DFT results

According to r2SCAN on r2SCAN+rVV10 geometries, one H2O molecule in amorphous Nb2O5 (at one cell's bottleneck, in a ring of 5 Nb and 5 O atoms, centred 1.65 Å from the nearest atom of the undisturbed glass, closest contact H to O 2.17 Å) (remark: not checked against measurements; a learned potential made the glass; bonds of the glass change; for the intact gas, which may also react with the glass; one of the path's saddles is unconfirmed, so the barrier may be too low; a lower path may be missing) has an activation energy for permeation, from the gas phase to the top of the easiest path through the glass of 0.67 eV and a migration energy E_m (deepest site to the peak of the lowest-barrier path across the glass) of 1.33 eV.
According to rev-vdW-DF2 on r2SCAN+rVV10 geometries, one triplet O2 molecule in TiSi2O6 glass (at one cell's bottleneck, in a ring of 3 Ti, 4 Si and 7 O atoms, centred 2.33 Å from the nearest atom of the undisturbed glass, closest contact O to O 2.46 Å) (remark: not checked against measurements; a learned potential made the glass; the search can miss sites where the gas takes an electron or reacts) has an activation energy for permeation, from the gas phase to the top of the easiest path through the glass of 0.96 eV and a migration energy E_m (deepest site to the peak of the lowest-barrier path across the glass) of 1.07 eV.
At the rev-vdW-DF2 on r2SCAN+rVV10 geometries level, one NO molecule in carbon-doped oxide (SiCOH) with one CH3 per Si (amorphous Si22C22O33H66 model) (remark: not checked against measurements; the glass is a bond-switching model; the search can miss sites where the gas takes an electron or reacts; in some cells the gas only turns or shifts at the saddle, or the barrier is only a lower bound for its path, or a lower path may be missing, or what the saddle joins is unconfirmed, or the top is approximate, as no saddle converged, or one of the path's saddles is unconfirmed, so the barrier may be too low) shows a permeation energy barrier ΔE_perm (top of the easiest pathway through the glass, with the free gas as zero), median value for 5 cells of 0.13 eV and an energy barrier for diffusion along the easiest path through the glass (highest point minus lowest-energy site, median of 5 supercells) of 0.39 eV.
According to rev-vdW-DF2 on r2SCAN+rVV10 geometries, one Ne atom in amorphous ZrSiO4 (at one cell's bottleneck, in a ring of 2 Zr, 4 Si and 6 O atoms, centred 1.61 Å from the nearest atom of the undisturbed glass, closest contact Ne to O 2.32 Å) (remark: not checked against measurements; a learned potential made the glass) has an activation energy for permeation, from the gas phase to the top of the easiest path through the glass of 1.43 eV and a migration energy E_m (deepest site to the peak of the lowest-barrier path across the glass) of 1.51 eV.
According to PBE0-D3(BJ) on r2SCAN+rVV10 geometries, one CH4 molecule in GeS2 glass (remark: not checked against measurements; a learned potential made the glass; in some cells the top is approximate, as no saddle converged, or what the saddle joins is unconfirmed, or the barrier is only a lower bound for its path, or one of the path's saddles is unconfirmed, so the barrier may be too low) has a permeation energy barrier ΔE_perm (top of the easiest pathway through the glass, with the free gas as zero), median value for 5 cells of 0.38 eV and an energy barrier for diffusion along the easiest path through the glass (highest point minus lowest-energy site, median of 5 supercells) of 0.71 eV.
According to rev-vdW-DF2 on r2SCAN+rVV10 geometries, one He atom in amorphous Na2Si2O5 (at one cell's bottleneck, in a ring of 4 Na, 1 Si and 5 O atoms, centred 1.21 Å from the nearest atom of the undisturbed glass, closest contact He to Na 1.92 Å) (remark: not checked against measurements; a learned potential made the glass; bonds of the glass change) has an activation energy for permeation, from the gas phase to the top of the easiest path through the glass of 0.67 eV and a migration energy E_m (deepest site to the peak of the lowest-barrier path across the glass) of 0.70 eV.
According to r2SCAN on r2SCAN+rVV10 geometries, one He atom in a-SiOₓ (x = 1.75, Si40O70 model) (at one cell's bottleneck, in a ring of 7 Si and 6 O atoms, centred 2.45 Å from the nearest atom of the undisturbed glass, closest contact He to O 2.52 Å) (remark: not checked against measurements; the glass is a bond-switching model) has an activation energy for permeation, from the gas phase to the top of the easiest path through the glass of 0.10 eV and a migration energy E_m (deepest site to the peak of the lowest-barrier path across the glass) of 0.11 eV.
At the r2SCAN on r2SCAN+rVV10 geometries level, one H2 molecule in GeSe2 glass (at one cell's bottleneck, in a ring of 11 Ge and 11 Se atoms, centred 2.54 Å from the nearest atom of the undisturbed glass, closest contact H to Se 2.60 Å) (remark: not checked against measurements; a learned potential made the glass) shows an activation energy for permeation, from the gas phase to the top of the easiest path through the glass of 0.30 eV and a migration energy E_m (deepest site to the peak of the lowest-barrier path across the glass) of 0.32 eV.